We ran CCSD(T)//ωB97X-D3(BJ) on gaseous TiFCl3 (name: trichlorofluorotitanium) (remark: not checked against measurements) and found that its AIE is 11.55 eV and its EA_vert is 2.00 eV.
When wurtzite AlN co-doped with Mg (8.33% of cation sites) and Sn (8.33% of cation sites) (σ = 0, monodomain, single SQS configuration, Al40Mg4Sn4N48) is calculated with r2SCAN (remark: not checked against measurements), the piezoelectric coefficient e33 is 1.59 C m⁻², the piezoelectric coefficient e31 is -0.62 C m⁻², the piezoelectric coefficient e15 is -0.34 C m⁻² and the effective e31 of a clamped film is -1.11 C m⁻².
We ran transition-state theory on optB88-vdW//r2SCAN+rVV10 on the reaction Ru(CO)3(dmbd·H)* + H2 → RuH(CO)3(dmbd·H)* + H* (with that H on an atom that held the fragment) on methylated amorphous SiO2 (a model of SiOCH), with 2.8 Si-CH3 and 1.4 OH per nm², carrying the product of O-H* + Ru(dmbd)(CO)3 → O-Ru(CO)3(dmbd·H)* (1.45 nm² cell, gas at 10 Pa) (remark: not checked against measurements; one patch of a glass that a learned potential made; the slab may have a lower form; with estimated vibrations) and found that its log10(k/s⁻¹) from the adsorbed state at 250 °C is -0.6.
When interstitial As in Al7BN8 [Cm] (an ordered alloy) is calculated with HSE06, the nearest-neighbour As–N distance, charge state +3 is 1.81 Å, the nearest-neighbour As–N distance, charge state +2 is 1.88 Å, the nearest-neighbour As–N distance, charge state +1 is 1.92 Å, the nearest-neighbour As–B distance, charge state 0 is 1.90 Å, the nearest-neighbour As–B distance, charge state -1 is 1.91 Å and the nearest-neighbour As–B distance, charge state -2 is 1.86 Å.
When MoO(NH3)* → Mo(NH3)* + O* on the Mo/N-terminated β-Mo2N(001) surface is calculated with harmonic transition-state theory on r2SCAN+rVV10//rev-vdW-DF2 (remark: the same calculation in rev-vdW-DF2 missed its lab check on barriers), the log10 k_fwd (s⁻¹) at 200 °C is 0.4, the log10 k_fwd (s⁻¹) at 300 °C is 2.6, the log10 k_fwd (s⁻¹) at 400 °C is 4.2 and the log10 of the reverse rate coefficient in s⁻¹ per surface site at 300 °C, for unit coverages of the reacting species is 9.3.
We ran PBE0-D3(BJ)//ωB97X-D3(BJ) on the gas-phase dissociative ionization e⁻ + AlH(NH2) → AlH⁺ + NH2 + 2 e⁻ (remark: not checked against measurements) and found that its reaction threshold energy from thermochemistry at 0 K is 11.25 eV.
We ran ωB97M-V//r2SCAN+rVV10 on the reaction O-H* + Ta(NtBu)(NEt2)3 → O-Ta(NtBu)(NEt2)2* + HNEt2 (first ligand exchange) on hydroxylated (0001) surface of hexagonal La2O3 with 10.0 OH groups per nm² (in-plane supercell area 1.20 nm²) (remark: not checked against measurements; includes a rearrangement after desorption) and found that its desorption energy of the volatile product is -0.66 eV.
We ran a collision-limit estimate on CCSD(T)//PBE0-D3(BJ) on the gas-phase reaction SiHCl3 → SiCl3 + H (remark: not checked against measurements) and found that its log10 of an upper bound on the high-pressure rate constant in s⁻¹ at 200 °C is -25.9, its log10 of an upper bound on the high-pressure rate constant in s⁻¹ at 300 °C is -18.4 and its log10 of an upper bound on the high-pressure rate constant in s⁻¹ at 400 °C is -13.2.
We ran r2SCAN on a Ga–Li defect pair (Ga_Zn–Li_Zn) in InGaZnO4 (IGZO) [P2/m, monoclinic] (row-ordered Ga/Zn, charge state 0) (remark: such values missed their lab check) and found that its ΔEB(O 1s) w.r.t. perfect bulk (initial-state approx., 1 atom, 1.4 Å from defect center) is 0.05 eV, its ΔEB(O 1s) w.r.t. perfect bulk (initial-state approx., 1 atom, 1.5 Å from defect center) is 0.14 eV, its mean O 1s BE shift vs. defect-free bulk in the initial-state approximation (2 atoms 2.7 Å from the defect centre, lower-valued of 2 groups at this distance) is -0.46 eV, its oxygen 1s initial-state chemical shift in binding energy, referenced to the perfect lattice and averaged over the 2 atoms in the higher-valued of 2 distinct sets lying 2.7 Å from the centre of the defect is 0.29 eV, its ΔEB(O 1s) w.r.t. perfect bulk (initial-state approx., 1 atom, 3.3 Å from defect center) is -0.52 eV and its ΔEB(O 1s) w.r.t. perfect bulk (initial-state approx., 1 atom, 3.4 Å from defect center) is 0.24 eV.
We ran optB88-vdW//rev-vdW-DF2 on the dissociation of adsorbed CH3C(O)CHC(CH2)O into adsorbed CH2C(O)CHC(CH2)O and H on Ni(111) (remark: the same calculation in rev-vdW-DF2 missed its lab check) and found that its Ea from the adsorbed reactant is 0.66 eV.
When one Ne atom on free-standing monolayer 1H-MoS2 with one Mo vacancy (at the saddle point for passage through the sheet) is calculated with r2SCAN+rVV10, the highest harmonic vibrational frequency of the guest (sheet fixed) is 339 cm⁻¹, the ω_harm of the guest (2nd highest mode, fixed sheet) is 291 cm⁻¹ and the imaginary wavenumber along the reaction path (frozen sheet) is 150 cm⁻¹.
When a free-standing (001) film of 6 cation layers cut from monoclinic (P21/c) HfO2 (with 1 × (3 O replaced by 2 N) on each face per 26 Å² cell) is calculated with r2SCAN+rVV10 (remark: not checked against measurements), the avg. cation Bader charge, cation layer no. 1 from surface, avg. of both faces is 2.47 e, the avg. cation Bader charge, cation layer no. 2 from surface, avg. of both faces is 2.56 e and the avg. cation Bader charge, cation layer no. 3 from surface, avg. of both faces is 2.66 e.
When InGaZnO4:Nb (R3m, 25% substitution on the In site, [Nb] = 3.1×10²¹ cm⁻³) (crystal with Ga and Zn in separate layers, periodic array of neutral dopants, at the undoped r2SCAN lattice, site symmetry 3m, no spin-orbit coupling) is calculated with r2SCAN (remark: not checked against measurements; another form is close in energy, and other methods may prefer it; one dopant per cell can't show mixed charge states; dopant states pin the Fermi level, so the carrier count is an estimate), the number of delocalised electrons contributed per dopant is 0.42.
We ran r2SCAN on a N–H defect pair (N_Te–H_i) in zincblende zinc telluride (charge 0, C3v symmetry, atom: the defect's N, with 1 H and 3 Zn as neighbours) and found that its Einstein wavenumber ν̃_E in the stiffest direction with the remaining atoms held fixed is 915 cm⁻¹, its ν̃_E (intermediate-stiffness axis, all other atoms fixed) is 508 cm⁻¹ and its single-atom vibrational frequency in the softest direction with all other atoms frozen is 507 cm⁻¹.
We ran HSE06+rVV10 on r2SCAN+rVV10 geometries on one Cd adatom on free-standing graphene with a ring vacancy, i.e. six atoms of one hexagon missing (remark: the same calculation in r2SCAN+rVV10 missed its lab check) and found that its E_sheet + E_free atom − E_sheet+atom at the most stable site is 3.31 eV and its energy of the most strongly bound site measured from the adatom state on the pristine sheet is -3.14 eV.
We ran RPBE ΔSCF on r2SCAN+rVV10 geometries on an O atom (in O2; bonded to O, and to Rh of the surface) of reacted O3 (split into O (on Rh) and O2 (on Rh)) on clean Rh(111) (surface coverage 1.01 nm⁻²) (remark: other products may be lower) and found that its O 1s core-level binding energy relative to EF (calibrated against one experimental peak) is 530.60 eV.